{"formula": "CaTaAsO6", "sg": "P-31c", "xc": "r2SCAN meta-GGA", "electron Frohlich coupling": 2.98, "electron polaron binding [meV]": 204, "electron polaron mass [m_e]": 1.7, "mean longitudinal polar phonon [meV]": 68}